Computed values

| Compound | Symmetry | Method | Result |
|---|---|---|---|
| orthorhombic LiSi2P3 | Imm2 | HSE06+D3 | total magnetic moment per atom 0.0 μB/atom |
| tetragonal NaPdH | P4/mmm | r2SCAN | cell volume per atom 12 Å³ per atom |
| rhombohedral (HBr)(HI)3 | R3 | r²SCAN+rVV10 | ΔEf 0.0 eV per atom |
| rhombohedral CsYO2 | R-3m | r2SCAN | ΔEf -2.9 eV per atom |